Al on Ti's site in a stack of amorphous HfO$_{2}$ between Ti$_{3}$AlC(001) electrodes (7.2×10¹³ cm⁻² in the electrode's outermost atomic plane at interface 1, on a site with bonds to 4 Al, 1 C and 1 O) was studied in LAK (remark: one site in one model; the oxide holds a little charge at the Fermi level; only its sign was checked against measurements), where its change in electron barrier height, ΔΦ$_{B}$,n (positive = higher EWF) equals -0.02 eV.
oxygen vacancy in TiN(001)/a-ZrO$_{2}$/TiN(001) stack with 5.2 extra O atoms per nm² (interface 1, 1.9 Å from the electrode's outermost plane, site bonded to 1 Ti and 2 Zr, 8.6×10¹³ /cm²) was studied in PBEsol (remark: one site in one model; only metastable here; includes a wider rearrangement of the stack; only its sign was checked against measurements), where its change in electron barrier height, ΔΦ$_{B}$,n (positive = higher EWF) equals -0.18 eV.
substitutional F at the O site in an amorphous HfO$_{2}$ stack between TiN(001) electrodes with 5.2 extra O/nm² (interface 1, 1.9 Å from the electrode's outermost plane, site bonded to 1 Hf and 1 Ti, 8.6×10¹³ /cm²) was studied in HSE06 (remark: one site in one model; only its sign was checked against measurements), where its change in electron barrier height, ΔΦ$_{B}$,n (positive = higher EWF) equals -0.11 eV.
Within r2SCAN, H on O's site in a stack of monoclinic HfO$_{2}$(001) between TaC(001) electrodes (interface 1, 1.9 Å from the electrode's outermost plane, site bonded to 2 Hf and 1 Ta, 7.5×10¹³ /cm²) (remark: one site in one model; includes another atom's leaving its site; includes a wider rearrangement of the stack; only its sign was checked against measurements) is found to have a change in electron barrier height, ΔΦ$_{B}$,n (positive = higher EWF) of -0.01 eV.
Within LAK, C on O's site in a stack of amorphous Al$_{2}$O$_{3}$ between TiN(001) electrodes (interface 1, 2.1 Å from the electrode's outermost plane, site bonded to 3 Al and 1 Ti, 8.6×10¹³ /cm²) (remark: one site in one model; includes a wider rearrangement of the stack; only its sign was checked against measurements) is found to have a change in electron barrier height, ΔΦ$_{B}$,n (positive = higher EWF) of 0.34 eV.
interstitial O in an amorphous Al$_{2}$O$_{3}$ stack with W(110) electrodes on both sides and 6.2 extra O per nm² (1.3 angstrom from the electrode's outer atomic plane at interface no. 2, 8.8×10¹³ per square centimetre) was studied in r2SCAN (remark: one site in one model; only its sign was checked against measurements), where its change in electron barrier height, ΔΦ$_{B}$,n (positive = higher EWF) equals 0.08 eV.
Within HSE06, interstitial B in a stack of amorphous SiO$_{2}$ sandwiched between Mo(110) electrodes, with an excess of 1.8 O per nm² (1.7 angstrom from the electrode's outer atomic plane at interface no. 1, 8.9×10¹³ per square centimetre) (remark: one site in one model; includes a wider rearrangement of the stack; another form of the defect shifts it differently; only its sign was checked against measurements) is found to have a change in electron barrier height, ΔΦ$_{B}$,n (positive = higher EWF) of -0.28 eV.
H on O's site in a stack of orthorhombic Hf0.5Zr0.5O2 between W(001) electrodes with 6.0 more O per nm² (interface 1, 1.2 Å from the electrode's outermost plane, site bonded to 1 W and 2 Zr, 7.5×10¹³ /cm²) was studied in LAK (remark: one site in one model; the defect moves or rebonds away from this site; includes another atom's leaving its site; includes a wider rearrangement of the stack; only its sign was checked against measurements), where its change in electron barrier height, ΔΦ$_{B}$,n (positive = higher EWF) equals -0.08 eV.
N on O's site in a stack of monoclinic HfO$_{2}$(001) between TaN(001) electrodes (interface 1, 2.1 Å from the electrode's outermost plane, site bonded to 2 Hf and 1 Ta, 7.5×10¹³ /cm²) was studied in HSE06 (remark: one site in one model; includes a wider rearrangement of the stack; only its sign was checked against measurements), where its change in electron barrier height, ΔΦ$_{B}$,n (positive = higher EWF) equals -0.33 eV.
Within r2SCAN, an O vacancy in a sandwich of amorphous Al$_{2}$O$_{3}$ between TaN(001) electrodes (in a-Al$_{2}$O$_{3}$, 3.9 Å from the outermost atomic plane of the electrode at interface 1, coordinated by 4 Al, 8.0×10¹³ cm⁻²) (remark: one site in one model; includes another atom's leaving its site; includes a wider rearrangement of the stack; only its sign was checked against measurements) is found to have a change in electron barrier height, ΔΦ$_{B}$,n (positive = higher EWF) of -0.01 eV.
Within PBEsol, F interstitial in a stack of amorphous SiO$_{2}$ between two TiN(001) electrodes with 1.7 more O per nm² (2.0 angstrom from the electrode's outer atomic plane at interface no. 1, 8.6×10¹³ per square centimetre) (remark: one site in one model; only its sign was checked against measurements) is found to have a change in electron barrier height, ΔΦ$_{B}$,n (positive = higher EWF) of 0.27 eV.
Within LAK, O_i in an Pt(111)/a-SiO$_{2}$/Pt(111) stack (1.0 angstrom from the electrode's outer atomic plane at interface no. 2, 9.9×10¹³ per square centimetre) (remark: one site in one model; run without spin; only its sign was checked against measurements) is found to have a change in electron barrier height, ΔΦ$_{B}$,n (positive = higher EWF) of 0.12 eV.
N-site F in the TiN(111)/o-phase Hf$_{0.5}$Zr$_{0.5}$O$_{2}$/TiN(111) capacitor enriched in O by 5.6 atoms/nm² (6-fold Ti-coordinated site in the electrode, 1.0 Å from interface 1, 6.3×10¹³ cm⁻²) was studied in HSE06 (remark: one site in one model; run without spin; only its sign was checked against measurements), where its change in electron barrier height, ΔΦ$_{B}$,n (positive = higher EWF) equals 0.05 eV.
La on Si's site in a stack of amorphous SiO$_{2}$ between W(110) electrodes with 1.8 more O per nm² (3.0 Å from the electrode surface plane at interface 1, coordinated by 4 O, 8.8×10¹³ cm⁻²) was studied in PBEsol (remark: one site in one model; the defect moves or rebonds away from this site; includes another atom's leaving its site; only its sign was checked against measurements), where its change in electron barrier height, ΔΦ$_{B}$,n (positive = higher EWF) equals -0.22 eV.
an O vacancy in a stack of monoclinic HfO$_{2}$(010) sandwiched between W(110) electrodes (in m-HfO$_{2}$, 4.2 Å from the outermost atomic plane of the electrode at interface 1, coordinated by 3 Hf, 9.4×10¹³ cm⁻²) was studied in LAK (remark: one site in one model; only its sign was checked against measurements), where its change in electron barrier height, ΔΦ$_{B}$,n (positive = higher EWF) equals -0.05 eV.
Si on Hf's site in a stack of amorphous HfO$_{2}$ between Ru(0001) electrodes (interface 1, 3.0 Å from the electrode's outermost plane, site bonded to 5 O and 3 Ru, 10.5×10¹³ /cm²) was studied in PBEsol (remark: one site in one model; includes another atom's leaving its site; includes a wider rearrangement of the stack; only its sign was checked against measurements), where its change in electron barrier height, ΔΦ$_{B}$,n (positive = higher EWF) equals -0.65 eV.
Within LAK, Si on Hf's site in a stack of monoclinic HfO2(010) between Pt(111) electrodes (3.2 Å from the electrode's outer plane at interface 1, in the monoclinic HfO2, at a site bonded to 7 O, 9.4×10¹³ per cm²) (remark: one site in one model; the defect moves or rebonds away from this site; run without spin; only its sign was checked against measurements) is found to have a change in electron barrier height, ΔΦ$_{B}$,n (positive = higher EWF) of -0.13 eV.
Within LAK, O on N's site in a stack of amorphous Ta2O5 between TiN(001) electrodes (4.2 Å inside the electrode from interface 1, at a site bonded to 6 Ti, 8.6×10¹³ per cm²) (remark: one site in one model; the oxide holds a little charge at the Fermi level; only its sign was checked against measurements) is found to have a change in electron barrier height, ΔΦ$_{B}$,n (positive = higher EWF) of 0.02 eV.
Within PBEsol, O_N in the TaN(001)/a-SiO$_{2}$/TaN(001) stack with 4.0 excess O per nm² (6-fold Ta-coordinated site in the electrode, 3.5 Å from interface 2, 8.0×10¹³ cm⁻²) (remark: one site in one model; the defect moves or rebonds away from this site; only its sign was checked against measurements) is found to have a change in electron barrier height, ΔΦ$_{B}$,n (positive = higher EWF) of -0.02 eV.
interstitial O in an amorphous Al$_{2}$O$_{3}$ stack with Mo(110) electrodes on both sides and 6.2 extra O per nm² (3.3 Å into the electrode, measured from interface 1, 8.9×10¹³/cm²) was studied in LAK (remark: one site in one model; only its sign was checked against measurements), where its change in electron barrier height, ΔΦ$_{B}$,n (positive = higher EWF) equals 0.01 eV.
Within LAK, F_i in an Ru(0001)/a-Al$_{2}$O$_{3}$/Ru(0001) stack (2.2 angstrom from the electrode's outer atomic plane at interface no. 1, 10.5×10¹³ per square centimetre) (remark: one site in one model; another form of the defect shifts it differently; only its sign was checked against measurements) is found to have a change in electron barrier height, ΔΦ$_{B}$,n (positive = higher EWF) of 0.15 eV.